DFT-PBEsol gives the (11-20) surface of ordered Mg2PdGa0.5Al0.5 (P-6m2) (10.9-Å-thick slab) an E_surf of 1.22 J m-2.
DFT-r2SCAN gives Li on the Mg site (Li_Mg) (next to 10 Mg and 2 Sb) in Mg14SiSb (P-6m2) (7.14% Li doping) (remark: doubtful: the average over energy may be far from the value at the Fermi level itself, and can even change the other way) a DOS within ~0.4 eV of EF of 0.341 states/eV per atom.
SCAN+rVV10 gives a (001) film of CaRhSn2 (about 15 Å thick) (remark: doubtful) a DOS within ~0.2 eV of EF of 0.413 states/eV per atom.
MS-B86bl predicts that the (10-11) surface of Fe3SnGe (iron tin germanide) (R-3m) (17.0-Å-thick slab) has a DOS within ~0.2 eV of EF of 0.526 states/eV per atom, a DOS spin polarization near EF of 5.45 % and a highest spin moment of any atom of 2.389 μ_B.
HISS predicts that the (11-20) surface of NaBC (P63/mmc) (8.4-Å-thick slab) has an electron affinity (EA) of 1.21 eV.
DFT-HSE06 gives Al on the In site (Al_In) in Ba5InSi2 (barium indium silicide) (Fmmm) (1 of 4 replaced) a ΔE_sub of 0.88 eV.
DFT-r2SCAN gives Nb on the Ta site (Nb_Ta) in TaV2Si6 (tantalum vanadium silicide) (C222) (1 of 4 replaced) a ΔE_sub of -0.19 eV.
DFT-PBEsol predicts that a neutral V vacancy (site 2 of 2) in V4W3 (I4/mmm) (35-atom cell, V-rich) has an E_f of 3.54 eV.
HISS gives the (101) surface of Sr5AgZn4 intermetallic (P4/mmm) (7.5-Å-thick slab) (remark: doubtful: it includes the strain energy of another functional's geometry) an E_surf of 0.61 J m-2.
SCAN gives LiO2 (lithium oxide) (Pbca) (remark: doubtful: it includes the strain energy of another functional's geometry) a ΔEf of -1.02 eV/atom.
BLYP gives the (100) surface of RuCo2Ni3Al6 (P2/m) (12.1 Å film) a DOS within ~0.2 eV of EF of 0.510 states/eV per atom, a DOS spin polarization near EF of 0.89 % and a highest spin moment of any atom of 0.133 μ_B.
SCAN predicts that CuAuAl2Se4 (copper gold aluminum selenide) (I-4) (remark: doubtful: the cell and its end members may not have kept one structure) has an E_mix (ref. CuAlSe2 and AuAlSe2, both I-42d) of 0.556 meV/atom.
rev-vdW-DF2 gives the (101) surface of Nb4Sn3 (I4/mmm) (10.6 Å film) (remark: doubtful: it includes the strain energy of another functional's geometry) an E_surf of 1.80 J m-2.
PBEsol+SOC gives neutral Te on the Cd site (Te_Cd) (next to 2 Se and 2 Te) in ordered Cd0.5Hg0.5Se0.25Te0.75 (Amm2) (32-atom supercell) (remark: doubtful: the moment doesn't fit the electron count, so bands are partly filled on this k-mesh) a total spin moment ms of the cell of 0.816 μ_B, a highest spin moment of any atom of 0.227 μ_B and a highest atom-resolved orbital moment mL in absolute value of 0.002 μ_B.
DFT-PBEsol gives Sb on the S site (Sb_S) (site 2 of 10) in AgZn3InS5 (silver zinc indium sulfide) (P1) (1 of 20 replaced) a ΔE_sub of 2.75 eV.
DFT-PBEsol predicts that the (110) surface of Cr2Co intermetallic (I4/mmm) (8.5-Å-thick slab) has an E_surf of 3.66 J m-2.
SevenNet-0 (machine-learned potential) gives LiScPb2O6 (lithium scandium lead oxide) (R3) a ΔEf of -1.70 eV/atom.
MACE-MPA-0 (machine-learned potential) predicts that O substituting for S in BaAu2SnS4 (I222) (1 in 16) has a ΔE_sub of -1.01 eV.
DFT-PBEsol gives neutral H in an interstitial position (H_i) in SrCr2As2 (strontium chromium arsenide) (I4/mmm) (25-atom supercell, elemental reference states) (remark: not the ground state) an E_f of -0.10 eV.
DFT-HSE06 gives the (100) surface of TaCo3 (I4/mmm) (7.2 Å film) a work function φ of 4.18 eV.
PBEsol+DMFT predicts that MoVS3Se (Pmm2) has a largest local d moment surviving at long times in the paramagnet of 0.295 μ_B and a highest instantaneous on-site magnetic moment of the d electrons of 1.806 μ_B.
SOGGA gives δ′-NbN a DOS within ~0.4 eV of EF of 0.218 states/eV per atom.
DFT-r2SCAN predicts that the (100) surface of ordered CdS0.6Te0.4 (Imm2) (4.3-Å-thick slab) has an E_vac − E_VBM of 5.99 eV.
r2SCAN+rVV10 gives neutral Se on the P site (Se_P) in Sc4PSe2S (P2/m) (32-atom supercell, elemental reference states) an E_f of 0.21 eV.